First-principles data

An N atom (bonded to 2 C and Mo, and to Mo of the surface; one of 3 alike) of intact adsorbed Mo(NMe2)4 on bare Mo(110) surface (coverage = 0.89/nm2) was studied in r2SCAN on r2SCAN+rVV10 geometries (remark: partly dissociated, with a bond stretched by over 18%), where its Bader atomic charge q(N) in the electronic ground state equals -1.19 e, its N Bader charge (core-hole state, incl. hole charge) equals -1.18 e, its increase in the adsorbate's Bader electron population with the core hole (an overestimate of the charge transfer) equals 0.72 and its spread of initial-state N 1s binding-energy shifts over like sites (maximum minus minimum) equals 0.22 eV.

Within r2SCAN on r2SCAN+rVV10 geometries, a surface N atom (bonded to 2 H and 2 Si; donating an H bond to Br; 0.8 Å below the adsorbate-free surface's top heavy atom) beside reacted HBr (split into Br (with no bond to the surface) and H (on N)) on amorphous Si<sub>3</sub>N<sub>4</sub> (F: 4.3 nm⁻², NH: 4.3 nm⁻²) (coverage = 0.86/nm2) (remark: one small patch, and a learned potential made the glass; the surface is metastable, as it has a lower form; other products may be lower) is found to have a Bader atomic charge q(N) in the electronic ground state of -1.82 e and a N Bader charge (core-hole state, incl. hole charge) of -1.53 e.

Within r2SCAN on r2SCAN+rVV10 geometries, an N atom (bonded to 2 C and Hf; accepting an H bond from N; one of 3 alike) of intact adsorbed Hf(NMe2)4 on AlN(10-10) with one NH<sub>2</sub> adsorbed at each top-layer Al site and one H at each top-layer N site (coverage = 1.08/nm2) is found to have a Bader atomic charge q(N) in the electronic ground state of -1.33 e, a N Bader charge (core-hole state, incl. hole charge) of -1.21 e and an increase in the adsorbate's Bader electron population with the core hole (an overestimate of the charge transfer) of 0.10.

An N atom (in C9H17N2Zr; bonded to 2 C and Zr, and to Hf of the surface; one of 2 alike) of the adsorbed product of the step ZrCp(NMe2)3 → Zr(C5H5)(NMe2)2* + NMe2* on bare monoclinic HfO2(-111) (coverage 0.76 per nm²) was studied in r2SCAN on r2SCAN+rVV10 geometries (remark: the product may have lower forms), where its Bader atomic charge q(N) in the electronic ground state equals -1.30 e, its N Bader charge (core-hole state, incl. hole charge) equals -1.22 e, its increase in the adsorbate's Bader electron population with the core hole (an overestimate of the charge transfer) equals 0.22 and its spread of initial-state N 1s binding-energy shifts over like sites (maximum minus minimum) equals 0.15 eV.

Within r²SCAN, In<sub>Ga</sub>-Li<sub>Ga</sub> in wurtzite GaN (P6<sub>3</sub>mc, No. 186) (charge state -2) is found to have a Q_N (Bader, single atom at r = 3.4 Å from the defect centre) of -1.65 e, an average Bader charge of 2 Ga atoms 3.5 Å from the defect center of 1.61 e, a Q_Ga (Bader, single atom at r = 3.9 Å from the defect centre) of 1.62 e, an average Bader charge of 2 Ga atoms 4.1 Å from the defect center of 1.60 e and an average Bader charge of 2 Ga atoms 4.5 Å from the defect center of 1.61 e.

Within r²SCAN, an added N atom (bonded to 3 Hf at 2.09 to 2.14 Å and 1 Ti at 2.11 Å; 2.2 Å into the amorphous HfO2 from the electrode's outer plane) at interstitial N (2.2 Å into the amorphous HfO2 from the electrode's outer plane) in a stack of a-HfO<sub>2</sub> between two TiN(001) contacts (remark: one small model of the interface; the stack has a lower, rebuilt form; includes a wider rearrangement of the stack) is found to have a net atomic charge of N from Bader analysis of the ground state of -1.74 e and an electron gain on the core-hole atom in bands within about 1 eV of the Fermi level of -0.01.

An N atom (bonded to 6 Ti at 2.02 to 2.15 Å; 3.0 Å from the defect's centre; 4.2 Å into the electrode from the electrode's other outer plane) at O on N's site (4.2 Å into the electrode from the electrode's outer plane) in a stack of TiN(001)–amorphous SiO<sub>2</sub>–TiN(001) junction with O added at an areal density of 1.7 nm⁻² was studied in r²SCAN (remark: one small model of the interface), where its net atomic charge of N from Bader analysis of the ground state equals -1.83 e.

An N atom (in C5H8N2; bonded to 3 C; one of 2 alike) of reacted 1,3-dimethylimidazol-2-ylidene (turned into C5H8N2O (with O from the slab, with no bond to the surface)) on bare Cu<sub>2</sub>O(111) surface (coverage = 0.81/nm2) was studied in r2SCAN on r2SCAN+rVV10 geometries (remark: another termination may be more stable; the surface is metastable, as it has a lower form; includes a rearrangement of the slab; other products may be lower), where its Bader atomic charge q(N) in the electronic ground state equals -1.33 e.

Within r2SCAN on r2SCAN+rVV10 geometries, an N atom (bonded to 2 C and Ta; N-C 1.43 to 1.45 Å, N-Ta 2.04 Å; one of 4 alike) of intact adsorbed Ta(NMe2)5 on bare C54-TiSi2(001) (coverage 0.64 per nm²) (remark: the thin slab distorts; the surface is metastable, as it has a lower form; at best metastable, as a reacted form is lower; the hole is probably overscreened in this small cell) is found to have a N Bader charge (core-hole state, incl. hole charge) of -1.20 e and an increase in the adsorbate's Bader electron population with the core hole (an overestimate of the charge transfer) of 0.43.

Within r2SCAN on r2SCAN+rVV10 geometries, an N atom (bonded to 3 C, and to Ti of the surface) of intact adsorbed NEt3 on hydroxylated (001) surface of anatase TiO<sub>2</sub> with 4.7 terminal OH groups per nm² (coverage = 0.78/nm2) (remark: the real surface's full reconstruction is left out; at best metastable, as a reacted form is lower) is found to have a Bader atomic charge q(N) in the electronic ground state of -1.11 e, a N Bader charge (core-hole state, incl. hole charge) of -1.13 e and an increase in the adsorbate's Bader electron population with the core hole (an overestimate of the charge transfer) of 0.18.

Within r²SCAN, N<sub>S</sub>-Nb<sub>Mo</sub> in 2H-MoS<sub>2</sub> (P6<sub>3</sub>/mmc, No. 194) (2H polytype, at the measured lattice, charge 0, atom: N with 2 Mo at 2.00 Å and 1 Nb at 2.02 Å, part of the defect) is found to have a ground-state q<sub>Bader</sub>(N) of -1.15 e.

N on C's site at the intrinsic stacking fault on (111) in C (Fd-3m) (charge 0, with its carrier, as in a heavily doped crystal) was studied in r²SCAN, where its Bader charge of N at the site nearest the fault plane equals -1.01 e, its distance between nitrogen and its closest atom, for N on the site nearest the fault plane equals 1.475 Å, its Bader charge of N far from the fault equals -1.01 e, its distance between N and its closest neighboring atom, far from the fault equals 1.471 Å and its defect relaxation volume away from the fault, in the bulk-like region equals 1.6 Å^3.

An N atom (in C6H18N3Sn; bonded to 2 C and Sn) of reacted Sn(NMe2)4 (split into C6H18N3Sn (on In) and C2H6N (on P)) on bare InP(110) surface (coverage = 0.68/nm2) was studied in r2SCAN on r2SCAN+rVV10 geometries (remark: other products may be lower), where its Bader atomic charge q(N) in the electronic ground state equals -1.29 e, its N Bader charge (core-hole state, incl. hole charge) equals -1.19 e and its increase in the adsorbate's Bader electron population with the core hole (an overestimate of the charge transfer) equals 0.21.

An N atom (in N2O; bonded to N, and to C of the surface) of reacted N2O (turned into CH3N2O (with CH3 from the slab, on Si)) on Si(111) slab with every first-layer Si terminated by a single CH<sub>3</sub> (coverage = 0.87/nm2) was studied in r2SCAN on r2SCAN+rVV10 geometries (remark: other products may be lower; less sure, as electrons probably drifted into a level that the hole pulls down), where its N Bader charge (core-hole state, incl. hole charge) equals -0.74 e and its increase in the adsorbate's Bader electron population with the core hole (an overestimate of the charge transfer) equals 0.84.

Within r2SCAN on r2SCAN+rVV10 geometries, an N atom (bonded to 2 C and Zr, and to Cu of the surface; one of 2 alike) of intact adsorbed Zr(NEtMe)4 on bare Cu(111) surface (coverage = 0.67/nm2) is found to have a Bader atomic charge q(N) in the electronic ground state of -1.25 e, a N Bader charge (core-hole state, incl. hole charge) of -1.21 e and an increase in the adsorbate's Bader electron population with the core hole (an overestimate of the charge transfer) of 0.50.

An N atom (in C16H40N4Ta, which has no bond to the surface; bonded to 2 C and Ta; one of 2 alike) of reacted Ta(NtBu)(NEt2)3 (turned into C16H40N4Ta (with H from the slab, with no bond to the surface)) on Ru(0001), with a full layer of H in fcc hollows (coverage 0.63 per nm²) was studied in r2SCAN on r2SCAN+rVV10 geometries (remark: other products may be lower; the hole is probably overscreened in this small cell; a charge-transfer final state, so the main line may lie higher), where its N Bader charge (core-hole state, incl. hole charge) equals -1.19 e and its increase in the adsorbate's Bader electron population with the core hole (an overestimate of the charge transfer) equals 0.43.

An N atom (in C4H12N2Si; bonded to 2 C and Si) of reacted SiH(NMe2)3 (split into C4H12N2Si (on Ga and O), H (on Ga) and C2H6N (on Ga)) on clean β-Ga<sub>2</sub>O<sub>3</sub>(010) slab (coverage = 0.73/nm2) was studied in r2SCAN on r2SCAN+rVV10 geometries (remark: the surface is metastable, as it has a lower form; other products may be lower), where its Bader atomic charge q(N) in the electronic ground state equals -1.59 e, its N Bader charge (core-hole state, incl. hole charge) equals -1.35 e and its increase in the adsorbate's Bader electron population with the core hole (an overestimate of the charge transfer) equals 0.20.

An N atom (in C2H6N; bonded to 2 C, and to Zr of the surface; N-C 1.44 to 1.45 Å, N-surface Zr 2.09 Å) of the adsorbed product of the step Hf(NMe2)3* → Hf(NMe2)2* + NMe2* (earlier: Hf(NMe2)4 dissociates at its bond to NMe2) on clean m-ZrO<sub>2</sub>(-111) (coverage = 0.75/nm2) was studied in r2SCAN on r2SCAN+rVV10 geometries (remark: the product may have lower forms), where its Bader atomic charge q(N) in the electronic ground state equals -1.29 e, its N Bader charge (core-hole state, incl. hole charge) equals -1.20 e and its increase in the adsorbate's Bader electron population with the core hole (an overestimate of the charge transfer) equals 0.30.

Within r2SCAN on r2SCAN+rVV10 geometries, a surface N atom (bonded to H and 3 Ti, and to Hf of the adsorbate; donating an H bond to Br; 0.1 Å above the adsorbate-free surface's top heavy atom; one of 3 alike) beside intact adsorbed HfBr4 on fully NH-covered TiN(111), with NH on the N sites that continue the bulk lattice (coverage = 1.08/nm2) (remark: an idealized termination) is found to have a Bader atomic charge q(N) in the electronic ground state of -1.60 e and a N Bader charge (core-hole state, incl. hole charge) of -1.42 e.